First-principles data

Crystal & Symmetry & Theory & Result \\
\hline
rubidium tetrachloroferrate(III) & P21, No. 4 & r2SCAN+U+rVV10 & density 2.72 g/cc; decomposition energy (negative if stable) -42 meV per atom \\
Be2FeN2 & P-3m1, No. 164 & DFT-r2SCAN & density 4.47 g/cc; decomposition energy (negative if stable) 161 meV per atom; cohesive energy 5.06 eV/atom; N(E_F) 0.24 per eV per atom \\
tetraphosphorus nonaoxide & R-3m, No. 166 & r2SCAN+D4 & density 2.63 g/cc; decomposition energy (negative if stable) 61 meV per atom \\
lutetium oxide fluoride & P4/nmm, No. 129 & DFT-r2SCAN & density 8.92 g/cc; decomposition energy (negative if stable) 113 meV per atom; cohesive energy 6.72 eV/atom \\